DFT results

| Crystal | Space group | Case | Theory | Remark | Surface energy γ [J/m^2] |
|---|---|---|---|---|---|
| orthorhombic BeSiN2(100) surface | Pna2_1 | 7.5 Å thick | DFT (r2SCAN) | - | 2.54 |
| Ba1 Ir1 O6 Sb1(11-20) surface | P312 | 10.6 Å thick | DFT-PBEsol | - | 0.84 |
| Ba1 Ga1 Mg1 Sn2(100) surface | I-4m2 | 4.7 Å thick | DFT-PBEsol | - | 0.68 |
| N1 Ta1 W1(100) surface | P4/nmm | 6.1 Å thick | HSE12s | doubtful: it includes the strain energy of another functional's geometry | 3.77 |
| Zr3N2 | Immm | (100) surface, 9.8 Å film | DFT-PBEsol | - | 2.78 |
| C1 N1 S1 Tl1(010) surface | Pbcm | 16.7 Å thick | PET-MAD-S 1.6 (machine-learned potential) | - | 0.18 |
| W2Co | I4/mcm | (100) surface, 11.8 Å film | DFT-PBEsol | - | 3.82 |
| Ca1 Cu1 Mg1(10-10) surface | P-62m | 19.5 Å thick | DFT-PBEsol | - | 0.85 |
| ThZn4 | I4/mmm | (100) surface, 6.3 Å film | DFT-PBEsol | - | 1.51 |
| Pt4 Rh4 V1(100) surface | I4/mmm | 8.1 Å thick | PET-MAD-S 1.6 (machine-learned potential) | - | 2.52 |
| C4 Zr5(10-11) surface | R-3m | 11.5 Å thick | DFT (r2SCAN) | - | 3.22 |
| Bi1 I1 Se1(010) surface | Pnma | 4.2 Å thick | DFT (r2SCAN) | - | 0.19 |
| Al1 Cu3 La2(10-10) surface | P6_3/mmc | 4.8 Å thick | vdW-DF2 | doubtful: it includes the strain energy of another functional's geometry | 0.87 |
| Na1 S2 Zr1(11-20) surface | R-3m | 9.1 Å thick | PET-OMat-S (machine-learned potential) | - | 0.67 |
| C3 Si2 W1(100) surface | Imm2 | 9.1 Å thick | DFT-PBEsol | - | 2.00 |
| Cr1 N1(110) surface | I4/m | 15.9 Å thick | DFT (r2SCAN) | - | 1.38 |